crystal  symmetry  case  theory  remark  result
GaSe-like InS monolayer supported on a polar α-In2Se3-like In2S3 monolayer  -  GaSe-structured InS on the sixfold side of the polar layer, 1×1 on 1×1 cells, polar layer strained to fit, its dipole pointing away from InS  optB86b-vdW  not checked against measurements  valence band offset (GaSe-type InS's edge minus the polar layer's) 0.629 eV; valence band edge of GaSe-type InS relative to the vacuum below the polar layer -5.083 eV; conduction band offset (GaSe-type InS's edge minus the polar layer's) 1.037 eV; conduction band edge of GaSe-type InS relative to the vacuum below the polar layer -3.434 eV
rock-salt PbSe  Fm-3m  N on Se's site  DD-RSH-CAM + a hydrogenic model with r²SCAN's band mass  spin-orbit coupling matters here, and is left out; this method missed its lab check  (0/-) level relative to the valence band maximum 0.00 eV; (0/-) level's depth below the conduction band minimum 0.54 eV
rupture of the Si–N linkage upon HF2⁻ attack on SiF3–NHSiH3 (a molecular model of silicon nitride) in aqueous media  -  associative attack at 1 molar etchant, with 2 more water molecules included explicitly  PBE0-D3(BJ)/SMD//B3LYP-D4  this method missed its lab check; a deeper minimum may come first, from which it would be higher; ωB97M-V's Si-N barriers are far below those from measured etch rates  Gibbs energy of activation at 25 °C taken as the largest increase from the reactants or any preceding minimum 28.7 kJ/mol; log10 of the per-bond transition state theory rate in s⁻¹ at 25 °C in 1 M etchant 7.8
In-P bond breaking by H2O, with assistance from NH3, in the water-solvated In(OH)2(H2O)-PH2 cluster model of InP  -  hydrolysis reaction, 3 additional explicit waters, etchant concentration 1 mol/L  PBE0-D3(BJ)/SMD//B3LYP-D4  this method missed its lab check; includes the metal's uptake of water; the metal may hold too few waters  Gibbs free energy change from the isolated reactants to the first transition state, which involves hydrogen transfer, at 25 °C 63.6 kJ/mol
ALD surface step MoF6* + Si* → MoF5* + SiF* on Mo(321) with 5.4 nm⁻² of preadsorbed Si  -  cell cross-section 1.11 nm^2  rev-vdW-DF2  the barrier may be too low, as DFT didn't follow the whole path; DFT didn't follow the whole path  length of the breaking Mo-F bond in the transition state 1.94 Å; length of the forming F-Si bond in the transition state 2.26 Å; magnitude of the TS imaginary frequency with the slab atoms held fixed 99 cm⁻¹; transition-state net Bader charge of the adsorbate -1.53 e; ΔE_ZPE‡ for the forward reaction -0.02 eV
anatase TiO2 with 1 Zn for Ti and 1 W for Ti in 16 formula units  -  lowest arrangement found, stress-free, space group Pmm2, the ideal anatase cell's axes a ≤ b  LDA  not checked against measurements; includes local shifts around the defects  average polar shift of Ti in the a direction 0.000 Å; mean Ti polar displacement ⟨ub⟩ 0.000 Å; mean Ti polar displacement ⟨uc⟩ 0.007 Å; polarization estimated from nominal ionic charges 1.8 μC/cm²
amorphous InGaZnO4 with 6.9 OH per nm²  -  Sn atom (in C5H14NOSn; bonded to O, C and N, and to 2 O of the surface) of the adsorbed product of the step O-Sn(iPr)(NMe2)2* + H2O → O-Sn(iPr)(NMe2)(OH)* + HNMe2 (earlier: Sn(iPr)(NMe2)3 binds at O-H and loses NMe2 as HNMe2), coverage 0.86 per nm²  r²SCAN ΔSCF on r²SCAN+rVV10 geometries  its lab check passed, but had no case like this; one small patch, and a learned potential made the glass; the surface is metastable, as it has a lower form; its calibration, in a metal, may not carry over; the product may have lower forms  EB(Sn 3d5/2) (adsorbate-free surface E_vac = 0, calibrated to one experimental line) 491.13 eV
In at the Σ13 (31-40)[0001] STGB in hcp Ru  -  0.83 nm² per solute atom  r2SCAN  not checked against measurements; the host has moments that may be an artifact  surface segregation energy from a substitutional site in bulk Ru, solute left at its as-cleaved site (negative if bound) -2.60 eV